First-principles data

Calculations on a Zn atom (with a share of the trapped electrons; neighbours O at 1.94, 2.00 and 2.20 Å; nearest metal In at 2.67 Å; 1.86 Å from the defect) at an O vacancy (charge 0; the missing O was bonded to 2 In, 1 Ga and 1 Zn; nearest metals In at 1.8 Å, Zn at 1.9 Å, Ga at 2.2 Å, In at 2.7 Å and Zn at 3.2 Å) in amorphous InGaZnO4 with LAK on r2SCAN geometries (remark: such values missed their lab check; a learned potential made the glass) yield a C_Q (e²qQ/h) of ⁶⁷Zn of 19.6 MHz and an electric-field-gradient (EFG) asymmetry η of 0.77. With r2SCAN, we obtain for a Zn atom (bonded to 4 O; 3.16 Å from the defect) at an O vacancy (charge +2; the missing O was bonded to 2 In and 2 Zn; nearest metals Zn at 1.7 Å, In at 2.6 Å, Ga at 3.0 Å, Zn at 3.1 Å and Zn at 3.2 Å) in a-In–Ga–Zn–O with cation ratio In:Ga:Zn = 1:1:2 (remark: such values missed their lab check; a learned potential made the glass; includes a lasting rearrangement of the glass) a C_Q (e²qQ/h) of ⁶⁷Zn of -15.0 MHz and an electric-field-gradient (EFG) asymmetry η of 0.83. Calculations on a Zn atom (bonded to 4 O; 3.37 Å from the defect) at an O vacancy (charge +2; the missing O was bonded to 3 Ga; nearest metals Ga at 2.2 Å, Ga at 2.2 Å, Ga at 2.8 Å, Ga at 3.3 Å and Zn at 3.4 Å) in amorphous Ga-Zn oxide (Ga:Zn = 2:1) with r2SCAN (remark: such values missed their lab check; a learned potential made the glass; includes a lasting rearrangement of the glass) yield a C_Q (e²qQ/h) of ⁶⁷Zn of -14.5 MHz and an electric-field-gradient (EFG) asymmetry η of 0.45. With HSE06 on r2SCAN geometries, we obtain for a Zn atom (bonded to 4 O; 3.28 Å from the defect) at interstitial H (charge +1; as a hydroxyl; nearest metals Ga at 2.4 Å, Zn at 2.5 Å, Zn at 2.6 Å, Ga at 2.8 Å and Zn at 3.1 Å) in amorphous Ga-Zn oxide (Ga:Zn = 1:2) (remark: such values missed their lab check; a learned potential made the glass) a C_Q (e²qQ/h) of ⁶⁷Zn of 28.9 MHz. Calculations on a Zn atom (bonded to 4 O; 3.27 Å from the defect) at interstitial H (charge -1; as H on metal; nearest metals Zn at 1.7 Å, Zn at 1.8 Å, Zn at 2.6 Å, Zn at 3.3 Å and Zn at 3.3 Å) in amorphous Ga-Zn-O with Ga:Zn = 1:5 with r2SCAN (remark: such values missed their lab check; a learned potential made the glass; usually not the lowest form at this charge; the sign means little, as η is near 1) yield a C_Q (e²qQ/h) of ⁶⁷Zn of -25.8 MHz and an electric-field-gradient (EFG) asymmetry η of 0.90. Calculations on a Zn atom (bonded to 4 O; to 5 O without the defect; 2.42 Å from the defect) at an O vacancy holding one H (charge -1; as H on metal; the missing O was bonded to 1 In and 3 Zn; nearest metals Zn at 2.0 Å, Zn at 2.1 Å, Zn at 2.4 Å, In at 2.5 Å and Zn at 3.1 Å) in amorphous In-Zn-O with In:Zn = 1:3 with r2SCAN (remark: such values missed their lab check; a learned potential made the glass; it may ionize in a larger cell; metals trap two of the electrons, and in HSE06 such forms are almost never as stable as charge +1; includes a lasting rearrangement of the glass; the sign means little, as η is near 1) yield a C_Q (e²qQ/h) of ⁶⁷Zn of 24.5 MHz and an electric-field-gradient (EFG) asymmetry η of 0.91. Calculations on a Zn atom (bonded to 4 O; 3.79 Å from the defect) at interstitial H (charge -1; as a hydroxyl; nearest metals Zn at 2.3 Å, Zn at 2.4 Å, Ga at 2.4 Å, Zn at 2.7 Å and Zn at 2.9 Å) in a-In–Ga–Zn–O with cation ratio In:Ga:Zn = 1:3:6 with r2SCAN (remark: such values missed their lab check; a learned potential made the glass; metals trap two of the electrons, and in HSE06 such forms are almost never as stable as charge +1) yield a C_Q (e²qQ/h) of ⁶⁷Zn of 23.6 MHz and an electric-field-gradient (EFG) asymmetry η of 0.16. Calculations on a Zn atom (bonded to 4 O; 3.66 Å from the defect) at an O vacancy holding one H (charge +1; as H on metal; the missing O was bonded to 3 In and 1 Zn; nearest metals Zn at 1.9 Å, In at 2.1 Å, In at 2.5 Å, In at 2.6 Å and Zn at 3.5 Å) in amorphous In-Ga-Zn oxide (In:Ga:Zn = 2:1:1) with LAK on r2SCAN geometries (remark: such values missed their lab check; a learned potential made the glass) yield a C_Q (e²qQ/h) of ⁶⁷Zn of -9.1 MHz. With HSE06 on r2SCAN geometries, we obtain for a Zn atom (bonded to 4 O at 1.95 to 2.06 Å) in a-In–Ga–Zn–O with cation ratio In:Ga:Zn = 5:1:6 (melt-quench model no. 3, without defects) (remark: such values missed their lab check; a learned potential made the glass) a C_Q (e²qQ/h) of ⁶⁷Zn of -19.9 MHz. With HSE06 on r2SCAN geometries, we obtain for a Zn atom (bonded to 4 O; 3.68 Å from the defect) at an O vacancy holding one H (charge +1; as H on metal; the missing O was bonded to 1 In and 2 Zn; nearest metals Zn at 1.8 Å, In at 2.0 Å, Zn at 3.0 Å, Zn at 3.1 Å and Ga at 3.1 Å) in a-In–Ga–Zn–O with cation ratio In:Ga:Zn = 1:1:4 (remark: such values missed their lab check; a learned potential made the glass) a C_Q (e²qQ/h) of ⁶⁷Zn of 25.5 MHz. Calculations on a Zn atom (bonded to 4 O; 3.43 Å from the defect) at interstitial H (charge -1; as H on metal; nearest metals In at 1.9 Å, Ga at 2.0 Å, Ga at 2.1 Å, Ga at 2.8 Å and Zn at 3.4 Å) in a-In–Ga–Zn–O with cation ratio In:Ga:Zn = 4:2:3 with LAK on r2SCAN geometries (remark: such values missed their lab check; a learned potential made the glass; usually not the lowest form at this charge) yield a C_Q (e²qQ/h) of ⁶⁷Zn of -20.2 MHz.